DFT results

Task: estimate the r2SCAN+rVV10 with HSE06 band edges result for a S substitutional on O (SO) in C16H10Cl4O6Zn (space group P-1) (chemical potentials from equilibrium with the compound's decomposition products, position 2i, (x, y, z) = (0.17, 0.54, 0.57)) (remark: Its formation energy is below zero at every Fermi level, so either the crystal takes up this defect in bulk, or a competing phase that would limit it isn't listed).
Answer: defect formation energy with E_F halfway between the VBM and CBM -0.20 eV

Task: estimate the r2SCAN with HSE06 band edges result for an O-site vacancy (VO) in Sr4Nb2O9 (space group P63/m) (Wyckoff 12i, x = 0.08, y = 0.35, z = 0.6, growth conditions giving the defect its lowest formation energy) (remark: further charges may be stable).
Answer: charge-state +2 formation energy (E_F at the VB maximum) -5.73 eV, charge-state +1 formation energy (E_F at the VB maximum) -2.42 eV and charge-state 0 formation energy (E_F at the VB maximum) 1.30 eV

Q: What does hybrid DFT (HSE06) give for diffusion of interstitial B in MoS2 (space group P63/mmc) (bulk 2H, singly negative)?
A: The (0 0 1) in-plane migration barrier is 1.20 eV.

Q: What does hybrid DFT (HSE06) give for a Li interstitial (Li_i) in LiMg2RuH7 (space group P63/mmc) (remark: further charges may be stable)?
A: The trap level E_t − E_v (+1/0) is 4.28 eV and the trap depth E_c − E_t (+1/0) is 0.26 eV.

Task: estimate the DFT (r2SCAN) result for Ba2ZnTeO6 (100) (space group Fm-3m) (outermost layer O, subsurface 2 Ba, from the bulk band edges).
Answer: electron affinity (EA) 2.42 eV

Task: estimate the DFT (r2SCAN) result for ThPS (101) (space group P4/nmm) (outermost layer S, subsurface P).
Answer: tensile surface stress τ averaged over in-plane directions 1.2 N/m

Task: estimate the hybrid DFT (HSE06) result for a Si substitutional on S (SiS) in 2H-WS2.
Answer: ZPL position for hole capture by a center of charge -2 1.35 eV, relaxation energy for hole capture in charge state -2 0.16 eV, average phonon energy ⟨ħω⟩ for hole trapping at a defect of charge -2 39 meV, lower bound on the Huang–Rhys factor S for hole capture in charge state -2 4.2, classical nonradiative hole-trapping barrier (defect charge -2 before capture) 2.15 eV and free-to-bound emission peak (radiative hole capture, initial q = -2) 1.19 eV

Task: estimate the DFT (r2SCAN) result for CaCuRhO4 (110) (space group Imma) (outermost layer Ca, subsurface 2 O and, on the other side, outermost layer 2 O, subsurface CuRh).
Answer: average surface energy 1.21 J/m^2 and average tensile surface stress (τ_11 + τ_22)/2 0.4 N/m